DFT results

| Crystal | Symmetry | Case | Functional | Remark | Result |
|---|---|---|---|---|---|
| α-Al2O3 | R-3c | Te on O's site, net spin 0 μB at charge +2 and 1 μB at charge +1 | DD-r²SCAN | such values missed their lab check | reorganization energy in charge state +2, from the optimized geometry of charge state +1 1.84 eV; Huang–Rhys factor in charge state +2, starting from the geometry of charge state +1 34; effective vibrational energy ħΩ of the charge +2 state along the +2/+1 configuration coordinate 47 meV; reorganization energy in charge state +1, from the optimized geometry of charge state +2 1.97 eV; Huang–Rhys factor in charge state +1, starting from the geometry of charge state +2 43; effective vibrational energy ħΩ of the charge +1 state along the +2/+1 configuration coordinate 40 meV |
| ferroelectric orthorhombic hafnium oxide | - | nitrogen on the oxygen site (N(O)), 3-fold Hf-coordinated O site, mean distance 2.10 Å, total magnetic moment 1 μB for q = +2 and 0 μB for q = +1, metastable configuration for q = +2 | r2SCAN | from an extrapolated curve; such values missed their lab check | reorganization energy in charge state +2, from the optimized geometry of charge state +1 1.18 eV; Huang–Rhys factor in charge state +2, starting from the geometry of charge state +1 33 |
| ordered Hf0.5Zr0.5O2 | No. 7 | vacancy on the oxygen sublattice paired with gallium on the hafnium site (V(O)–Ga(Hf)), 2Hf+1Zr-coordinated O site (mean 2.11 Å), net spin polarization 1 μB in the +2 charge state and 0 μB in the +1 charge state | DD-r²SCAN | from an extrapolated curve; such values missed their lab check | reorganization energy in charge state +2, from the optimized geometry of charge state +1 1.33 eV; Huang–Rhys factor in charge state +2, starting from the geometry of charge state +1 41 |